At the DFT (PBEsol) level, sodium disulfide in No. 64 (shear strain of +2.25% between the [100] and [010] directions) (remark: doubtful: it relaxed to a cell whose proportions differ from the given one's by over 8%) shows a calculated band gap of 1.74 eV.
According to DFT (PBEsol), Mo5Ti2 in No. 12 has a calculated band gap of 0.00 eV.
Experiment gives unstrained ZnS (β, F-43m) a band gap of 3.6 eV (0 K). According to MS1, 10H-zinc sulphide in No. 186 (shear strain of +0.75% between the [11-20] and [1-100] directions) has a calculated band gap of 2.71 eV.
At the DFT (PBEsol) level, GaBa2SbO6 in No. 225 shows a calculated band gap of 0.42 eV.
At the r2SCAN meta-GGA level, Zn2PbSeTe2 in No. 156 shows a calculated band gap of 0.80 eV.
At the TPSS level, Mg4SiGeO8 in F-43m (+1.5% biaxial strain in the (001) plane) shows a calculated band gap of 4.00 eV.
At the r2SCANh level, BiLuC3N6 in No. 146 ((0001) biaxial strain, ε = -2%) shows a calculated band gap of 3.76 eV.
According to HSE06 hybrid DFT, ordered Hg0.5Zn0.5Se in No. 8 (+0.75% [11-20] uniaxial strain) has a calculated band gap of 0.73 eV.
According to r2SCAN meta-GGA, NiCoAs in No. 216 has a calculated band gap of 0.00 eV.
According to DFT-LDA, XeF4 in I4/m (at 8 GPa) has a calculated band gap of 2.96 eV.
According to B3PW91, Y4SnS7 in No. 164 (at p = 1.5 GPa) has a calculated band gap of 2.49 eV.
At the DFT-LDA level, Zr3S5Te in No. 156 shows a calculated band gap of 0.00 eV.